[PBE bands corrected to HSE06 with PBE electron-phonon scattering, in energy-diffusion and device equations] 10 µm of 2H-AlGaN2, doped to 2.9e16 cm⁻³: V_(BR) = 1420 V, maximum electric field at breakdown = 4.13 MV/cm
[VASP (mBJ)] 10 µm of 3C-SiC, doped to 1e16 cm⁻³: V_(BR) = 619 V, e⁻ drift velocity at breakdown = 1.28 10⁷ cm/s, impact ionisation threshold for holes = 3.68 eV
[VASP (PBE)] 20 µm of 2H-AlGa3N4, doped to 2.4e16 cm⁻³: V_(BR) = 889 V, maximum electric field at breakdown = 2.94 MV/cm, log10 of the tunneling current density at breakdown = -2.06 A/cm², impact ionisation threshold for holes = 3.58 eV
[Quantum ESPRESSO (PBE)] 20 µm of 3C-AlN, doped to 2e15 cm⁻³: V_(BR) = 4420 V, log10 of the tunneling current density at breakdown = -16.2 A/cm², e⁻ drift velocity at breakdown = 1.18 10⁷ cm/s, impact ionisation threshold for holes = 3.92 eV
[diode avalanche simulation with ionisation coefficients from HSE06-matched PBE bands and PBE phonons] 1.65-micrometre layer of Al3GaAs4 containing 1 × 10¹⁵ dopant atoms per cubic centimetre: V_(BR) = 66.5 V
[VASP (mBJ)] 1-micrometre layer of GeSi containing 1 × 10¹⁵ dopant atoms per cubic centimetre: V_(BR) = 30.1 V, e⁻ drift velocity at breakdown = 0.781 10⁷ cm/s, field strength for a hole impact ionisation rate of 10⁴ per cm = 0.316 MV/cm